DFT results

* Al6AsSb5 (C2): DFT-HSE06 theoretical smallest valence-to-conduction band gap at the same k-point 1.703 eV, reciprocal of the direction-averaged inverse hole effective mass 0.205 m_e
* Pd13Sn2 (P-1), neutral Pd-on-Sn antisite, 30-atom cell: HSE03 density of states within about 0.4 eV of the Fermi energy 0.954 states/eV per atom
* CaMgAgGa (F-43m), Li substituting for Ag, 1 in 8: PET-OMat-S (machine-learned potential) substitution energy E_sub 0.14 eV
* Pd₂Sc₃Mg (P4/mmm): DFT-PBEsol bulk modulus B 80 GPa
* HfZrTi2Pd4Cu4Al4 (I-42m): DFT-r2SCAN volumetric mass density 8.003 g/cm3, average nearest-neighbor distance 2.653 Å, cell length a 6.199 Å, c lattice constant 12.46 Å, avg. distance from Hf to its 14 NNs 2.886 Å, avg. distance from Zr to its 14 NNs 2.904 Å
* gamma′-AlNi₃ (Pm-3m), gold dopant on an aluminum site (Au(Al)), 1 in 8: DFT-r2SCAN (remark: doubtful) total spin magnetic moment of the cell 8.58 Bohr magnetons
* beta-OsP4 (P-1), S substituting for P (site 4 of 6), 1 in 36: SCAN total spin magnetic moment of the cell 1 Bohr magnetons, largest local spin magnetic moment μ_spin 0.271 Bohr magnetons
* FeLiO₃ (P1): DFT-HSE06 (remark: not the ground state) theoretical largest energy gap near the Fermi level 2.362 eV, theoretical highest occupied to lowest unoccupied eigenvalue gap 2.362 eV, largest local spin magnetic moment μ_spin 2.651 Bohr magnetons
* SnGeSeTe (R3m), (11-20) surface, 6.3 Å film: LAK (remark: doubtful: it includes the strain energy of another functional's geometry) surface energy γ 0.31 J m-2
* ordered Sn₀.₂₅Ge₀.₇₅Te (Pm), copper dopant on a germanium site (Cu(Ge)) (site 2 of 3), 1 in 12: DFT-HSE06 theoretical largest energy gap near the Fermi level 0.449 eV, theoretical highest occupied to lowest unoccupied eigenvalue gap 0.000 eV
* Al₃ZnY₄ (P4/mmm), (110) surface, 12.4 Å film: DFT-r2SCAN surface energy γ 1.16 J m-2
* PtTa₈ (Fmmm), tungsten dopant on a tantalum site (W(Ta)) (next to 8 Ta), 1 in 32: DFT-HSE06 density of states within about 0.4 eV of the Fermi energy 0.663 states/eV per atom